DFT results

orthorhombic GaInAu2Se4 (I222)
functional: r2SCAN+rVV10
ρ: 7.37 g/cc
formation energy with respect to competing phases: 11 meV/atom
cohesive energy E_c: 3.46 eV/atom

orthorhombic AlCuPt2 (Cmmm)
functional: DFT (r2SCAN)
heat of formation: -0.71 eV/atom

tetragonal NiMgO2 (P4/mmm), double counting: following, kelvin: 600
functional: PBEsol+DMFT at 600 K
minimum of the magnetic-ion character at the VBM and at the CBM (DMFT, 0 if gapless or if the gap is set by a wide band): 50 %

Sr2CuZnO4 (P4/mmm)
functional: DFT (r2SCAN)
V/N: 13.5 Å³/atom

tetragonal FeGe2N4 (I-42d)
functional: DFT (r2SCAN)
ρ: 5.25 g/cc
formation energy with respect to competing phases: 284 meV/atom
cohesive energy E_c: 4.38 eV/atom
DOS at the Fermi level: 0.27 per eV per atom

hexagonal Co3YP2 (P6/mmm)
functional: DFT (r2SCAN)
V/N: 13.1 Å³/atom

zincblende MgSe (F-43m)
functional: a learned potential, at 300 K with vibrations, on a structure that the potential relaxed and DFT didn't
volume at 300 K from a machine-learned potential including vibrational effects: 25.99 Å³/atom

Li2NiAlO4 (P-1)
functional: r2SCAN+U
ρ: 4.15 g/cc
formation energy with respect to competing phases: 0 meV/atom